DFT results

substitutional Sb on Si sites at the (114)[1-10] symmetric tilt grain boundary of C11b-WSi2, area per solute atom of 0.82 nm²
functional: DFT-PBEsol
remark: not checked against measurements
segregation energy from a substitutional site in bulk WSi2 (negative if bound) (most stable site): -0.95 eV